DFT results

Q: What does ωB97M-V//ωB97X-D3(BJ) give for the reaction InCl(NH₂)(g) + e⁻ → InCl(g) + NH₂⁻(g) (remark: not checked against measurements)?
A: The 0 K thermochemical limit for the reaction is 0.26 eV.

Q: What does CCSD(T)//ωB97X-D3(BJ) give for SH⁻ formation from gaseous Ge(SH)₃ by electron-induced ion-pair dissociation, leaving Ge(SH)₂⁺ (remark: not checked against measurements)?
A: The 0 K thermochemical limit for the reaction is 8.04 eV.

Q: What does r²SCAN-D4//ωB97X-D3(BJ) give for the polar dissociation of an isolated MoSCl₃ molecule to MoCl₃⁺ and S⁻ by electron impact (remark: not checked against measurements)?
A: The 0 K thermochemical limit for the reaction is 10.97 eV.

Task: estimate the CCSD(T)//ωB97X-D3(BJ) result for the gas-phase dissociative electron attachment e⁻ + Ag(OH) → Ag⁻ + OH (remark: not checked against measurements).
Answer: 0 K thermochemical limit for the reaction 1.11 eV